| crystal | symmetry | system | method | result |
|---|---|---|---|---|
| Y₂Rh₆BC | Fm3̄m | - | r2SCAN | vibrational Helmholtz free energy at 50 K 41 meV per atom; vibrational Helmholtz free energy at 100 K 38 meV per atom; vibrational Helmholtz free energy at 200 K 22 meV per atom; vibrational Helmholtz free energy at 298 K -4 meV per atom; vibrational Helmholtz free energy at 600 K -125 meV per atom; vibrational Helmholtz free energy at 1000 K -343 meV per atom |
| B₆C | R3̄m | evaluated at temperature T = 600 K | r2SCAN | a-axis phonon thermal conductivity κ_ph 54 W m⁻¹ K⁻¹; lattice thermal conductivity along the b axis 54 W m⁻¹ K⁻¹; lattice thermal conductivity κ_l in the c direction 35 W m⁻¹ K⁻¹ |